DFT results

Q: What does r2SCAN on HSE06 geometries give for Cu_Hf in monoclinic hafnium(IV) oxide (charge -2, spin 1/2, about C1 symmetry, nucleus: O with 1 Cu at 1.96 Å and 3 Hf at 2.12 to 2.23 Å, 1.96 Å from the atom with the most spin)?
A: The electric quadrupole interaction constant eQV_zz/h of O-17 is -1.48 MHz and the site spin magnetisation (Voronoi-cell integration) is 0.056 electrons.

Q: What does r2SCAN on HSE06 geometries give for the Ge_Si-N_O complex in α-quartz silicon(IV) oxide [P3221, trigonal] (charge +1, spin 1, about C1 symmetry, nucleus: O with 2 Si at 1.58 to 1.64 Å, 2.6 Å from the atom with the most spin)?
A: The electric quadrupole interaction constant eQV_zz/h of O-17 is -4.64 MHz and the site spin magnetisation (Voronoi-cell integration) is 0.080 electrons.